Compound; Space group; Theory; Remark; Formation energy [eV per atom]; experimental value
Y3ScAl4O12; Pm; MACE-MPA-0 (machine-learned potential); -; -3.44; -
BaAu5Zn; I-4m2; BLYP; -; -0.49; -
CdAgCuGeSe₂Te₂; P1, no. 1; SCAN+rVV10; doubtful: it includes the strain energy of another functional's geometry; -0.23; -
Au₂Te₂Se; C2/m, no. 12; AM05; doubtful: it includes the strain energy of another functional's geometry; -0.01; -
Ir₃Fe; I4/mmm, no. 139; HSE06; -; -0.18; -
Zr₃HfBa₆O₁₄; Amm2, no. 38; r2SCAN-L; doubtful: it includes the strain energy of another functional's geometry; -3.43; -
RuGe; Pnma, no. 62; AM05; doubtful: it includes the strain energy of another functional's geometry; -0.24; -
P2S3; Pnma; PET-OMAD-S+D3(BJ) (machine-learned potential); -; -0.21; P2S3 (phase not stated): formation enthalpy = -19.2 kcal/mol (298 K)